Calculated properties

Within transition-state theory on optB88-vdW//r2SCAN+rVV10 (no better than guessing on published processes), the initial uptake of (cyclopentadienyl)trimethoxohafnium with no inhibitor on bare Cu(111) versus amorphous HfO2 with 6.7 OH per nm² (precursor at 10 Pa) (remark: r2SCAN+rVV10 missed its lab check on sticking probabilities; first steps on ideal surfaces, not a film's selectivity; one patch of a glass that a learned potential made; the limits are for a further step that takes 1 s or no time; this approach missed its lab check on selectivity; uptake on HfO2 may be too high) is found to have a lower limit of log_10[R_uptake(Cu(111))/R_uptake(HfO2)] at 150 °C of -6.0, a lower limit of log_10[R_uptake(Cu(111))/R_uptake(HfO2)] at 250 °C of -8.6, a lower limit of log_10[R_uptake(Cu(111))/R_uptake(HfO2)] at 350 °C of -10.5, a log10(uptake rate on Cu(111) / uptake rate on HfO2) at 150 °C, upper limit of -4.4, a log10(uptake rate on Cu(111) / uptake rate on HfO2) at 250 °C, upper limit of -5.1 and a log10(uptake rate on Cu(111) / uptake rate on HfO2) at 350 °C, upper limit of -5.5.